Compound  Space group  Functional  ΔEf [eV/atom]
Sc4SiS2  Cmc21  r2SCAN  -1.49